DFT results

Within r2SCAN, orthorhombic Cr2O6V (space group Cmmm, No. 65) (remark: doubtful: it includes the strain energy of another functional's geometry) is found to have an energy relative to the P42/mnm order of 4.696 meV/atom.

MgSb2O6 (space group P-421m) was studied in PBE+D3(BJ) (remark: doubtful: it includes the strain energy of another functional's geometry), where its energy relative to the P42/mnm order equals 125.9 meV/atom.